## orthorhombic Ag3Bi (Pmmn, #59)
DFT (r2SCAN) results
frequency of the lowest Γ-point optical mode (negative values denote imaginary frequencies): 40.04 1/cm